Simulation summary

Formula & Theory & Remark & Result \\
\hline
interface between Cu(001) and NiSi(111) & r²SCAN+rVV10 & - & work of separation 3.09 J/m²; min(W_sep, 2γ_metal) 3.09 J/m²; wetting angle 58 deg; interlayer distance at the interface 1.56 Å \\
CdZnTe2(100) [zincblende (110)] covered by TiRe(110) & r²SCAN+rVV10 with HSE06 band edges & this method failed a lab check: a barrier's change between two metals on one substrate & φ_Bn 0.30 eV; φ_Bp 1.23 eV \\